Calculations on the ligand transfer F* + AlCl(CH3)2 → CH3* + AlFCl(CH3), which hands CH3 to a top Ga atom (originally bonded to 3 F and 2 O) on F-terminated β-Ga₂O₃(010) (11.6 F/nm²) (1.37 nm² supercell) with r²SCAN+rVV10 (remark: the saddle covers only a later part of the step; the saddle may be that of another motion; the surface is metastable, as it has a lower form) yield a C-Ga distance at the transition state (a bond that the reaction forms) of 1.94 Å, a Al-F distance at the transition state (a bond that the reaction forms) of 2.35 Å, a Al-C distance at the transition state (a bond that the reaction breaks) of 3.25 Å, a F-Ga distance at the transition state (a bond that the reaction breaks, shorter of two) of 1.76 Å, a F-Ga distance at the transition state (a bond that the reaction breaks, longer of two) of 3.27 Å and a lower bound on the transition state's imaginary frequency of 51 cm-1.